{"compound": "the aqueous cleavage of the Hf-N bond of Hf(OH)3-NH2 (a cluster model of the oxidised surface of a nitride of Hf) by H2O2 (keeping its O-O bond)", "system": "3 further explicit waters, etchant at 1 mol/L, a path on which the metal first binds the new group", "method": "r2SCAN-D4/SMD//B3LYP-D4", "remark": "this method missed its lab check; includes the metal's uptake of water; the metal may hold too few waters", "G_rel of intermediate 3 (bond intact, new non-H2O ligand on metal, zero at separated reactants, 25 °C) [kJ/mol]": -143.5, "TS4 Gibbs energy ΔG referenced to the separate reactants at 25 °C (Hf–N bond rupture) [kJ/mol]": -93.1, "G(product complex) − G(separated reactants) at 25 °C [kJ/mol]": -122.9}
{"compound": "H3PO4-aided aqueous reaction of water with the SiCN model cluster SiF3-N(CH3)2 that breaks the Si–N bond", "system": "microsolvated by 3 extra waters, 1 mol/L etchant, associative route", "method": "ωB97M-V/C-PCM//B3LYP-D4", "remark": "this method missed its lab check", "Int3 adduct free energy vs. free reactants (25 °C) [kJ/mol]": -49.4, "G(product complex) − G(separated reactants) at 25 °C [kJ/mol]": -86.1}